Crystal; System; Method; Remark; Result
monoclinic HfO2; interstitial F (F(i)), charge -1, atom: F with 3 Hf at 2.14 to 2.46 Å and 6 O at 2.25 to 2.58 Å, part of the defect; r²SCAN ΔSCF; such values missed their lab check, which had only other elements; "F 1s XPS chemical shift vs. F on the O site (q = +1) -2.22 eV; F 1s initial-state CLS vs. F_O (q = +1) -2.03 eV; core-hole screening contribution to the F 1s binding-energy shift with respect to substitutional F_O with charge +1 -0.19 eV"
Si(100)-(2×1), with one Cl on each dimer atom; "F atom (bonded to Si of the surface; 1.4 Å below the adsorbate-free surface's top heavy atom) of reacted XeF2 (split into Xe (with no bond to the surface) and 2 × F (on Si)), coverage 0.85 per nm²"; HSE06 ΔSCF on r²SCAN+rVV10 geometries; "not checked against measurements; other products may be lower"; F 1s BE shift (reference: F attached to Xe in XeF2 vapor) 0.32 eV
SiO2(101) (α-cristobalite, single SiOH: 4.9 nm⁻²); "F atom (bonded to B; F-B 1.34 Å) of intact adsorbed BF3, adsorbate coverage of 0.61 per nm²"; PBEsol ΔSCF on r²SCAN+rVV10 geometries; not checked against measurements; F 1s BE shift (reference: F attached to B in BF3 vapor) -2.62 eV
hydroxylated α-Al2O3(0001) slab carrying 15.3 bridging OH groups per square nanometer of surface; "F atom (bonded to Zr; accepting an H bond from O; one of 3 alike) of intact adsorbed ZrF4, adsorbate coverage of 0.73 per nm²"; r²SCAN ΔSCF on r²SCAN+rVV10 geometries; not checked against measurements; "F 1s BE shift (reference: F attached to Zr in ZrF4 vapor) -4.09 eV; initial-state contribution to the fluorine 1s chemical shift from fluorine bonded to zirconium in ZrF4 vapour -2.98 eV; final-state term of ΔBE(F 1s) vs. gas-phase ZrF4 (reference F bonded to Zr) -1.11 eV"
bare Ru(0001) slab; "F atom (bonded to 3 Ru of the surface; one of 2 alike) of reacted F2 (split into 2 × F (on Ru)), adsorbate coverage of 0.99 per nm²"; PBEsol ΔSCF on r²SCAN+rVV10 geometries; "not checked against measurements; other products may be lower"; F 1s core-electron binding energy shift (ΔCEBE) from F-bound F in F2 vapor, vacuum-referenced by adding the adsorbate-free surface's work function -8.36 eV
bare W(110) slab; F atom (bonded to 2 W of the surface) of reacted SF6 (split into FS (on W) and 5 × F (on W)), adsorbate coverage of 0.88 per nm²; PBEsol ΔSCF on r²SCAN+rVV10 geometries; "not checked against measurements; other products may be lower"; F 1s CLS vs. S-bonded F in gas-phase SF6 (WF of the adsorbate-free surface added) -5.32 eV
bare Ir(111) slab; F atom (bonded to Ir of the surface) of the adsorbed product of the step MoF6 → MoF5* + F*, adsorbate coverage of 0.98 per nm²; PBEsol ΔSCF on r²SCAN+rVV10 geometries; "not checked against measurements; the product may have lower forms"; F 1s CLS vs. Mo-bonded F in gas-phase MoF6 (WF of the adsorbate-free surface added) -5.54 eV
Mo(110), with half a layer of O in threefold hollows (2×1); "F atom (bonded to 3 Mo of the surface; one of 2 alike) of reacted MoF6 (split into F4Mo (on Mo and O) and 2 × F (on Mo)), coverage 0.89 per nm²"; RPBE ΔSCF on r²SCAN+rVV10 geometries; "not checked against measurements; other products may be lower"; F 1s CLS vs. Mo-bonded F in gas-phase MoF6 (WF of the adsorbate-free surface added) -3.47 eV